We ran HSE06 on CsRbThBaS4 [P2/m] and found that its energy of formation is -2.0 eV/atom.